DFT results

Within HSE06 (partly with r²SCAN force constants) + T-matrix and Boltzmann transport, a substitutional As impurity at the Ga site (As_Ga) in β-gallium sesquioxide (space group C2/m, No. 12) (oct. Ga site, uncharged, defect conc. 1E20/cm³, direction-averaged) (remark: the same calculation in r2SCAN missed its lab check) is found to have a κL at 200 K of 22.9 W/mK, a κL at 400 K of 10.7 W/mK and a κL at 600 K of 7.16 W/mK.
A substitutional Ge impurity at the C site (Ge_C) in 4H-carborundum (space group P63mc, No. 186) (4H polytype, C(h) site, q = +1, 1 unpaired electron, no phonon-carrier scattering, defect concentration 1×10²⁰ cm⁻³, directionally averaged) was studied in HSE06 (partly with r²SCAN force constants) + T-matrix and Boltzmann transport (remark: the same calculation in r2SCAN missed its lab check on dopants that give free carriers; the defect's scattering is probably a little low; leaves out scattering by the defect's spin or reorientation; rough, as its electronic state depends on the k-points; the force constants are rough), where its κL at 200 K equals 219 W/mK, its κL at 400 K equals 112 W/mK and its κL at 600 K equals 80.1 W/mK.